First-principles data

## CsAu2SbSe4 [I222]
r²SCAN+rVV10 shifted to the HSE06 gap results
static refractive index n(0): 2.56
ε_∞: 6.54
real part of the complex refractive index at 589 nm: 3.11
optical anisotropy Δn in the long-wavelength limit: 0.277
birefringence Δn at 589 nm: 0.319
direct absorption onset at α = 1 μm⁻¹: 2.11 eV

## KTlNpCl6 [P-31c]
r²SCAN+rVV10 results
m*_DOS (electrons): 17 m_0
effective DOS N_c (T = 300 K): 1.8e+21 cm⁻³
CB1–CB2 separation within the CBM spin channel: 0.00 eV
E_CBM(opposite spin) − E_CBM: 0.50 eV
effective mass of holes: 10 m_0
density of states effective mass of holes: 5.4 m_0

## Cs3PuBr7 [Cm]
r²SCAN+rVV10 results
m_h* along [101]: 16 m_0

## SrAuSb [P-6m2]
r²SCAN+rVV10 results
mean interband ε″ (800–2500 nm): 7.6